compound  case  theory  remark  log₁₀ of the second-order rate constant (cm³ molecule⁻¹ s⁻¹) in the infinite-pressure limit at 100 °C  log₁₀ of the second-order rate constant (cm³ molecule⁻¹ s⁻¹) in the infinite-pressure limit at 200 °C  log₁₀ of the second-order rate constant (cm³ molecule⁻¹ s⁻¹) in the infinite-pressure limit at 300 °C  log₁₀ of the second-order rate constant (cm³ molecule⁻¹ s⁻¹) in the infinite-pressure limit at 400 °C
gas-phase oxidative addition of CH3OH to the acetylacetonate complex Rh(C2H4)2(acac), yielding RhH(C2H4)2(CH3O)(acac)  acac: acetylacetonate  transition-state theory with Eckart tunneling on ωB97M-V//ωB97X-D3(BJ)  this method missed its lab check on rates; may be far slower at low pressure  -37.0  -32.3  -29.1  -26.9
homogeneous gas-phase protolytic reaction between TaH2(CH3O)3 and H2 producing TaH3(CH3O)2 and CH3OH  -  transition-state theory with Eckart tunneling on PW6B95-D3(BJ)//ωB97X-D3(BJ)  the same calculation in ωB97M-V missed its lab check on rates  -29.1  -25.5  -23.2  -21.6
gas-phase ligand exchange CoCl2 + Al(N(CH3)2)3 → Co(N(CH3)2)Cl + Al(N(CH3)2)2Cl  -  transition-state theory with Eckart tunneling on r²SCAN-D4//ωB97X-D3(BJ)  not checked against measurements; in ωB97M-V at 300 °C it's limited by collisions, so only an upper bound; part of the path wasn't followed, so the barrier may be higher; overstated, as the saddle lies below the reactants; the pair may be trapped as a complex  -9.6  -9.5  -9.5  -9.5
gas-phase ligand-exchange reaction RhCl(CO)2 + SiF4 → RhF(CO)2 + SiClF3  -  transition-state theory with Eckart tunneling on PW6B95-D3(BJ)//ωB97X-D3(BJ)  not checked against measurements; in ωB97M-V at 300 °C it's limited by the products' separation, so only an upper bound; overstated, as the saddle lies below the reactants  -25.6  -22.0  -19.6  -17.9
gas-phase ligand-exchange reaction MoF5 + SiH2I2 → MoF4I + SiH2FI  -  transition-state theory with Eckart tunneling on PW6B95-D3(BJ)//ωB97X-D3(BJ)  not checked against measurements  -16.4  -16.2  -16.0  -15.9
the gas-phase protolysis MoCl3F3 + HCl → MoCl4F2 + HF  -  transition-state theory with Eckart tunneling on r²SCAN-D4//ωB97X-D3(BJ)  the same calculation in ωB97M-V missed its lab check on rates  -24.1  -21.9  -20.4  -19.4
gas-phase protolysis Sc(Me-amd)Cp2 + HCOOH → Sc(Me-amd)(HCOO)Cp + CpH  Me-amd: N,N'-dimethylacetamidinate  transition-state theory with Eckart tunneling on PW6B95-D3(BJ)//ωB97X-D3(BJ)  the same calculation in ωB97M-V missed its lab check on rates  -19.1  -18.3  -17.7  -17.3
the gas-phase ligand exchange SiF4 + SiH(CH3)3 → SiHF3 + SiF(CH3)3  -  transition-state theory with Eckart tunneling on PW6B95-D3(BJ)//ωB97X-D3(BJ)  not checked against measurements  -33.3  -29.2  -26.5  -24.6
Cu(Me-amd) + Cl → Cu(CH3NC(CH2)NCH3) + HCl in the gas phase  Me-amd: N,N'-dimethylacetamidinate  transition-state theory with Eckart tunneling on r²SCAN-D4//ωB97X-D3(BJ)  not checked against measurements; the pair may be trapped as a complex  -9.4  -9.3  -9.3  -9.3
the gas-phase protolysis Hf(OH)I3 + H2O → Hf(OH)2I2 + HI  -  transition-state theory with Eckart tunneling on CCSD(T)//ωB97X-D3(BJ)  the same calculation in ωB97M-V missed its lab check on rates; its basis overbinds saddles with such heavy atoms, so the barrier is probably too low  -16.5  -15.7  -15.1  -14.7
gas-phase ligand-exchange reaction InF3 + SiH(CH3)3 → InHF2 + SiF(CH3)3  -  transition-state theory with Eckart tunneling on ωB97M-V//ωB97X-D3(BJ)  not checked against measurements; overstated, as the saddle lies below the reactants  -10.7  -11.5  -12.0  -12.3
homogeneous gas-phase protolytic reaction between Al(CH3)2Cl and CH3SH producing Al(CH3S)(CH3)Cl and CH4  -  transition-state theory with Eckart tunneling on ωB97M-V//ωB97X-D3(BJ)  this method missed its lab check on rates  -18.2  -17.5  -17.0  -16.5